Crystal; Space group; Case; Theory; Result
CoNi₂Al₂; R-3m; -; r2SCAN+rVV10; "DOS within ~0.2 eV of E_F 0.566 states/eV per atom; spin polarisation in the vicinity of the Fermi level 3.64 %; highest spin moment of any atom 1.382 Bohr magnetons"
Ti₂Ni₂GeSi; Pmc2₁; (010) surface plane, 7.0 Å thick film; HSE06; DOS within ~0.2 eV of E_F 0.586 states/eV per atom
VGe2; I4/mmm; (100) surface, 6.5 Å film; WC; DOS within ~0.2 eV of E_F 0.634 states/eV per atom
ScZrZn₂; Cmcm; (010) surface plane, 4.7 Å thick film; r2SCAN+D3(BJ)-ATM; DOS within ~0.2 eV of E_F 1.294 states/eV per atom
Zr₄CoPt; I422; -; SOGGA; DOS within ~0.2 eV of E_F 1.352 states/eV per atom
CrMnSe₄; P2/m; 2D sheet, N = 2 layers; rVV10; "DOS within ~0.2 eV of E_F 0.398 states/eV per atom; spin polarisation in the vicinity of the Fermi level 68.95 %; highest spin moment of any atom 2.991 Bohr magnetons"
In2Al; C2/c; -; r2SCAN+D3(BJ)-ATM+SOC; DOS within ~0.2 eV of E_F 0.410 states/eV per atom
LaIr₂GaGe; P4/nmm; (100) surface plane, 12.6 Å thick film; HISS; DOS within ~0.2 eV of E_F 0.388 states/eV per atom